At the HSE06-D3(BJ)//r2SCAN+rVV10 level, the reaction N-H* + SiCl4 → N-SiCl3* + HCl (first ligand exchange) on α-cristobalite SiO2(101) slab with 4.9 surface NH2 sites per nm² (A_cell = 1.63 nm²) (remark: r2SCAN+rVV10 missed its lab check on barriers; the surface is metastable, as it has a lower form) shows an intrinsic activation energy (adsorbed state to transition state) of 0.29 eV, an energy of the transition state with respect to the infinitely separated reactants of -0.24 eV, an E(TS) − E(adsorbed products) of 0.18 eV and an overall energy barrier including desorption (largest rise from any state to a subsequent one) of 0.31 eV.

According to rev-vdW-DF2//r2SCAN+rVV10, the reaction GeH3* → GeH* + H2(g) (elimination from an adsorbed fragment; the group's H leaves with one of its own H atoms) at the two atoms of one dimer (Si-GeH3 and Si-H) on Si(001)-(2×1) with all other surface sites capped by H (in-plane supercell area 2.36 nm²) (remark: not checked against measurements; a higher saddle may lie on the way; the surface rearranged as it relaxed) has an activation energy barrier (Ea) of 1.54 eV and a reverse activation barrier measured from the adsorbed final state of 0.37 eV.